Computed values

When Pb₃GeS₃Se [Pmmm, no. 47] is calculated with PET-OMAD-S (machine-learned potential), the lowest optical phonon at the zone centre (negative if imaginary) is -128.0 cm⁻¹.